Simulation summary

r²SCAN run on ZrAuZn4 (#191), (0001)-oriented surface, terminated by half a layer of Au over 2 Zn finished: tensile surface stress averaged over directions = -0.7 N/m
r²SCAN run on FeCo (#227), (100)-oriented surface, terminated by FeCo over FeCo finished: tensile surface stress averaged over directions = 2.0 N/m
r²SCAN run on Heusler ScPd2Al (Fm-3m), (100) surface, ending in half a plane of Pd over ScAl finished: tensile surface stress averaged over directions = 1.8 N/m
r²SCAN run on Na2CuAs (Cmcm), (110) surface, ending in Na over As finished: tensile surface stress averaged over directions = 0.2 N/m